crystal & space group & system & functional & remark & result \\
\hline
CsNaSn2Sb2 & P-3m1 & - & vdW-DF3-opt2 & - & formation energy -0.27 eV/atom \\
Rh2Cu & I4/mmm & on the lattice of Au2Cu & GGA-PBEsol & - & density of states within about 0.2 eV of the Fermi level 1.695 states/eV per atom; mean Fermi velocity 2.540 10⁵ m/s; Drude plasma energy (mean over directions) 4.981 eV; Drude plasma energy (in the basal plane) 5.189 eV; Drude plasma energy (along c) 4.537 eV; resistivity times mean free path, ρλ (mean over directions) 6.542 10⁻¹⁶ Ω m² \\
Mg4Sb2O & I4/mmm & - & MS-PBEl & - & volume 19.6 Å³/atom \\
HfZr₂N₄ & Cm & - & RPA@r²SCAN & - & formation energy -1.66 eV/atom \\
Sc6As3TeSe2 & C2/m & - & SevenNet-0 (machine-learned potential) & - & formation energy -1.47 eV/atom \\
Sr₂RuTlO₆ & Fm3̄m & - & r²SCAN & not the ground state & magnetic moment 0.30 μB/atom \\
CoNi₂ & I4/mmm & - & SevenNet-0 (machine-learned potential) & without LO-TO splitting & highest zone-center phonon 272 cm-1 \\
GaAl₂PSb₂ & Imm2 & - & HSE & - & volume 26.0 Å³/atom \\
Sc₂AlN₃ & Immm & pressurized to 4 GPa & HSE & - & theoretical smallest direct gap 2.855 eV \\
Li2MgCdSb2 & P-4m2 & - & r²SCAN & - & formation energy -0.59 eV/atom \\
Ga₃Al₂P₄As & R3m & - & AM05 & - & electron effective mass 0.36 m_e \\
La2NiCu & Amm2 & - & MS1 & - & density of states within about 0.2 eV of the Fermi level 0.914 states/eV per atom; mean Fermi velocity 3.323 10⁵ m/s \\
K₅H₄Cl & Immm & - & r²SCAN & - & density 1.563 g/cm³; mean distance to the nearest neighbour 2.843 Å; lattice constant a 4.090 Å; lattice constant b 5.934 Å; lattice constant c 20.57 Å; mean distance from the K site to its 6 nearest neighbours 2.925 Å \\
SrSnS₂ & P4/mmm & in the CaSnS₂ lattice & HSE & without LO-TO splitting & highest zone-center phonon 272 cm-1 \\
Ag2HgGeSSe3 & Cm & - & HLE16 & - & hole mass (harmonic mean over directions) 1.069 m_e \\
Al₂Se₅ & I4/m & [100] axis strained uniaxially by -1% & AM05 & - & energy relative to the unstrained cell 0.414 meV/atom; uniaxial stress, positive in tension -0.458 GPa \\
ReNbB₂ & Amm2 & - & HSE & - & density of states within about 0.2 eV of the Fermi level 0.333 states/eV per atom; mean Fermi velocity 6.981 10⁵ m/s; shear modulus (Hill average) 195.9 GPa; Young's modulus (Hill average) 492.0 GPa; Poisson's ratio (Hill average) 0.256; longitudinal speed of sound in a polycrystal 7.069 km/s \\
AgTaNbMo₃ & Cmm2 & - & HSE03 & - & volume 16.5 Å³/atom \\
Be4S3O & P-43m & - & r²SCAN & - & highest zone-centre vibration of the computed cell 712.9 cm⁻¹; energy of mixing from BeS and BeO in the F-43m structure 198.6 meV/atom \\
CaPb2SnTe4 & P2/m & +2.4% uniaxial strain along [001] & GGA-PBEsol & - & volume 32.7 Å³/atom \\
Ru₂AlSi & Fm3̄m & uniaxial [110] strain of +1%, laterally clamped & PET-OMat-S (machine-learned potential) & - & lowest optical phonon at the zone centre (negative if imaginary) 178.6 cm⁻¹ \\
Ba3Hf3Sb2P4 & P-1 & - & WC & - & formation energy -1.05 eV/atom \\
osmium monoboride (OsB) & Immm & - & r²SCAN & - & density of states within about 0.2 eV of the Fermi level 0.207 states/eV per atom; mean Fermi velocity 8.462 10⁵ m/s; Drude plasma energy (mean over directions) 6.223 eV; resistivity times mean free path, ρλ (mean over directions) 11.15 10⁻¹⁶ Ω m² \\
Cd2HgSTe2 & P3m1 & - & PET-OMat-S (machine-learned potential) & - & elastic constant C44 12.71 GPa; Poisson's ratio (Hill average) 0.334; longitudinal speed of sound in a polycrystal 3.075 km/s; transverse speed of sound in a polycrystal 1.534 km/s; elastic Debye temperature 159.8 K \\